YAgOS (Pcca, #54); r2SCAN; bulk modulus 82 GPa